One NH3 molecule in hydrogenated amorphous carbon (a-C:H, 36 at.% H, C96H54 cell) (at one cell's bottleneck, in a ring of 21 C atoms, centred 1.25 Å from the nearest atom of the undisturbed glass, closest contact H to H 1.65 Å) was studied in rev-vdW-DF2 on r2SCAN+rVV10 geometries (remark: not checked against measurements; the glass is a bond-switching model; for the intact gas, which may also react with the glass), where its permeation barrier (highest point on the lowest-barrier path through the glass, relative to the free gas) equals 1.42 eV and its diffusion energy barrier ΔE_diff (top of the easiest pathway through the glass, with the lowest-energy site as zero) equals 1.97 eV.